First-principles data

With hybrid DFT (HSE06), we obtain for Ru2CoPt4Al (P4/mmm) (on the lattice of Ru2CoPt4Cu) a calculated band gap of 0.00 eV.
Calculations on PtTaSe₄ (#12) with rev-vdW-DF2 yield a volume of 22.5 Å³/atom.
With DFT-PBEsol, we obtain for Hf₅S₄ (#87) a calculated band gap of 0.00 eV.
With WC, we obtain for Pt2In3 (P-3m1) a density of states within about 0.2 eV of the Fermi level of 0.256 states/eV per atom.
Calculations on Ta₅Nb₄ (#69) with DFT (r2SCAN) yield a volume of 18.0 Å³/atom.
With hybrid DFT (HSE06), we obtain for CaAg₂S₂ (#164) (pressure: 10 GPa) an onset of strong absorption (10 per μm) of 3.996 eV, a reflectance at 589 nm of 20.48 %, a refractive index at 589 nm of 2.653, an extinction coefficient at 589 nm of 0.023, a refractive index at 193 nm of 2.597 and an extinction coefficient at 193 nm of 1.562.
Calculations on Nb₉AsO₂₅ (#85) (uniaxial strain ε = -3% along [110]) with r²SCAN+rVV10 yield a volume of 13.2 Å³/atom.
Calculations on PbCd3SeTe3 (Pmm2) (+1% biaxial strain in the (001) plane) with HLE17 yield a mean electron effective mass of 0.46 m_e.
With RPA@PBEsol, we obtain for Co2P (Fm-3m) (remark: doubtful: it includes the strain energy of another functional's geometry) a formation energy of -0.39 eV/atom. Measurements on Co2P (Pnma) find a formation enthalpy of -44.8 kcal/mol (298 K).
With DFT (r2SCAN), we obtain for CdHg₃S₄ (#160) (uniaxial strain ε = +0.8% along [11̄00]) a lattice constant a of 4.212 Å, a lattice constant c of 40.92 Å, a density of 6.716 g/cm³, a mean distance to the nearest neighbour of 2.564 Å, a shortest distance from Hg to its first shell of neighbours of 2.568 Å and a longest distance from Hg to its first shell of neighbours of 2.576 Å.
With DFT (r2SCAN), we obtain for CdNb₂O₆ (#12) ((001) biaxial strain, ε∥ = -3.6%, ε⊥ = 0) an onset of strong absorption (10 per μm) of 4.521 eV, a reflectance at 589 nm of 15.01 %, a refractive index at 589 nm of 2.265, an extinction coefficient at 589 nm of 0.000, a refractive index at 193 nm of 2.238 and an extinction coefficient at 193 nm of 1.422.
Calculations on Nb₃AsS₆ (#11) with HSE06+D3(BJ) yield a calculated band gap of 0.00 eV.
With DFT-PBEsol, we obtain for MoW₆Al (#123) a volume of 15.5 Å³/atom.
With DFT-PBEsol, we obtain for Mn₃Ag₁₁ (#12) a volume of 16.1 Å³/atom.
Calculations on AlTi₄W₅ (#123) with TM yield a density of states within about 0.2 eV of the Fermi level of 1.185 states/eV per atom.
Calculations on Ti₂BiAs (#166) with DFT (r2SCAN) yield an elastic Debye temperature of 311.6 K.